DFT results

## tetragonal Ba2PdCu3Sb4 (P-4m2)
r2SCAN meta-GGA results
heat of formation: -0.61 eV atom⁻¹

## monoclinic CaPb2US6 (P2_1/c)
r²SCAN+rVV10 results
heat of formation: -1.25 eV atom⁻¹

## orthorhombic Cs2RbTiBr6 (Pmmn)
r²SCAN+U+rVV10 results
heat of formation: -1.81 eV atom⁻¹

## hexagonal Ta4AlSiC2 (P-6m2)
r2SCAN meta-GGA results
heat of formation: -0.57 eV atom⁻¹